GGA-PBEsol predicts that Nb2NiSi2 (Immm) has a Debye temperature from elastic constants of 593.9 K.
optB88-vdW predicts that ordered Ba0.8Ca0.2Se (R-3m) has a Debye temperature from elastic constants of 230.1 K.
PET-MAD-S 1.6 (machine-learned potential) predicts that ordered Na0.5Li0.5AuPbTe2 (P2) has a Debye temperature from elastic constants of 111.4 K.
PET-OMAD-S (machine-learned potential) predicts that AlB2As2Sb (Imm2) has a Debye temperature from elastic constants of 433.4 K.
GGA-PBEsol gives HfTiNbAu (P4mm) a Debye temperature from elastic constants of 247.9 K.
SevenNet-l3i5 (machine-learned potential) predicts that ordered In0.5Al0.5As0.75Sb0.25 (Cm) has a Debye temperature from elastic constants of 241.8 K.
DFT-LDA predicts that InAl4N3As2 (I-4m2) has a Debye temperature from elastic constants of 414.0 K.
GGA-PBEsol gives V2CGa (R-3m) a Debye temperature from elastic constants of 565.1 K.
HSE06 hybrid DFT gives SrAuSi (P-6m2) a Debye temperature from elastic constants of 238.2 K.
GGA-PBEsol gives HfNiTi2Si4 (Pm) a Debye temperature from elastic constants of 412.3 K.
GGA-PBEsol gives Hf2PdCu (P4/mmm) a Debye temperature from elastic constants of 225.9 K.
HSE06 hybrid DFT predicts that VNiSi (P63/mmc) has a Debye temperature from elastic constants of 509.9 K.
PET-MAD-S 1.6 (machine-learned potential) gives ordered Ge0.3Si0.7 (Imm2) a Debye temperature from elastic constants of 472.3 K.
GGA-PBEsol predicts that Li2InGaO4 (I-4) has a Debye temperature from elastic constants of 394.3 K.
GGA-PBEsol gives SiWO5 (C2/c) a Debye temperature from elastic constants of 442.2 K.
HSE06 hybrid DFT predicts that MgY2Sc (P4/mmm) has a Debye temperature from elastic constants of 288.6 K.
r2SCAN meta-GGA gives TiSi2O6 (C2) a Debye temperature from elastic constants of 414.1 K.
HSE06 hybrid DFT predicts that YAgCu (I4mm) has a Debye temperature from elastic constants of 253.7 K.
GGA-PBEsol predicts that BeCd4S5 (I-4) has a Debye temperature from elastic constants of 266.6 K.
GGA-PBEsol gives CsInBr3 (Imm2) a Debye temperature from elastic constants of 83.57 K.
r2SCAN meta-GGA predicts that scandium(III) sulfide (C2/c) has a Debye temperature from elastic constants of 461.3 K.
GGA-PBEsol gives Sc3InAl2N6 (P3m1) a Debye temperature from elastic constants of 800.0 K.
GGA-PBEsol gives HfZn2Sb (I-4m2) a Debye temperature from elastic constants of 319.6 K.
GGA-PBEsol gives magnesium gallium selenide (Cmcm) a Debye temperature from elastic constants of 238.0 K.